First-principles data

Task: estimate the r2SCAN, without spin-orbit coupling, over all directions result for Na2Mg3Mo4O16 in P1.
Answer: electron effective mass 36.09 m_e

Q: What does r2SCAN+rVV10, without spin-orbit coupling, over all directions give for 2H-tin(IV) sulfide in P-3m1?
A: The electron effective mass is 0.46 m_e.

Q: What does DFT-r2SCAN give for α-zinc dichloride?
A: The electron effective mass is 0.45 m_e.

Q: What does r2SCAN, without spin-orbit coupling, over all directions give for Lu2O2S (lutetium oxysulfide) in P-3m1?
A: The electron effective mass is 0.67 m_e.

Task: estimate the DFT-r2SCAN result for MgBe2Se3 in Cc.
Answer: electron effective mass 0.39 m_e